Computed values

compound, symmetry, case, theory, remark, result
RuScZnZr, F-43m, -, sX-LDA, doubtful, Fermi velocity averaged over the Fermi surface 4.450 10⁵ m/s
F6MgTi, C2/m, -, r²SCAN+D3(BJ)-ATM, -, atomic volume 13.3 Å³/atom
Hg4Pb2S3Se3, P1, (001)-plane biaxial strain: +3%, r2SCAN meta-GGA, -, lattice constant a 7.032 Å; b-axis length 7.212 Å; length of lattice vector c 7.917 Å; ρ 7.079 g/cm³; average nearest-neighbor distance ⟨d_NN⟩ 2.618 Å; distance from sulfur to the closest atom in its first coordination shell 2.542 Å
CaCd2Cs2S4, C2/m, +1.2% strain applied along the [100] axis, r2SCAN meta-GGA, -, longest Cd bond length in the first coordination shell 2.679 Å; mean lateral strain ε_lat -0.259 %
CaH6IrLi, F-43m, -, DFT (PBEsol), -, modulus of rigidity (Hill average) 29.78 GPa; Hill-averaged Young's modulus 74.52 GPa; c11 93.32 GPa; c12 28.15 GPa; c44 28.05 GPa
Nb4Ti, R-3m, -, PET-OMat-S (machine-learned potential), -, bulk modulus K 152 GPa
PdPtRhY, Pmmm, -, HSE06 hybrid DFT, -, "near-Fermi-level density of states (DOS, window half-width ≈ 0.2 eV) 0.806 states/eV per atom; Fermi velocity averaged over the Fermi surface 4.157 10⁵ m/s; modulus of rigidity (Hill average) 67.82 GPa; Hill-averaged Young's modulus 178.5 GPa; ν (Hill average) 0.316; polycrystalline longitudinal sound velocity 4.540 km/s"
Ge2MnRuY, F222, -, DFT-LDA, -, "near-Fermi-level density of states (DOS, window half-width ≈ 0.4 eV) 0.538 states/eV per atom; spin polarisation in the vicinity of the Fermi level -9.88 %; highest spin moment of any atom 2.618 μB"
Hf2S, P63/mmc, +1.5% biaxial strain in the (0001) plane, rSCAN, -, "near-Fermi-level density of states (DOS, window half-width ≈ 0.2 eV) 0.364 states/eV per atom; strain energy 5.759 meV per atom; half-trace of the in-plane stress tensor (compression negative) 3.579 GPa"
Cd2MgS2Te, P3m1, -, TPSSh, -, calculated band gap 0.93 eV
GeIn3Sb3Sn2, R3, -, PBEsol+D3(BJ), -, atomic volume 25.7 Å³/atom
CuLuPdSn, F-43m, -, TM, -, "near-Fermi-level density of states (DOS, window half-width ≈ 0.2 eV) 0.324 states/eV per atom; Fermi velocity averaged over the Fermi surface 6.258 10⁵ m/s"
Al7P4As2Sb, R3m, -, DFT (PBEsol), -, c44 34.58 GPa; ν (Hill average) 0.281; calculated Vickers hardness (empirical relation) 5.842 GPa; polycrystalline longitudinal sound velocity 6.381 km/s; v_t (polycrystal) 3.523 km/s; θ_D from the mean sound velocity 415.6 K
BrCl2H3I3K3, P1, -, DFT-LDA, doubtful, hole effective mass (harmonic mean over directions) 1.275 m0
AsNaZn, P-6m2, -, PBEsol+D3(BJ), -, E_f -0.31 eV per atom
ordered Ta0.5Nb1.5Ru3, Amm2, -, PET-OMat-S (machine-learned potential), -, modulus of rigidity (Hill average) 65.15 GPa; Hill-averaged Young's modulus 177.8 GPa; highest zone-center phonon frequency of the computed cell 253.8 cm^-1; enthalpy of mixing ΔH_mix from the I4/mmm end members Ta2Ru3 and Nb2Ru3 0.601 meV per atom; ν (Hill average) 0.364; polycrystalline longitudinal sound velocity 5.242 km/s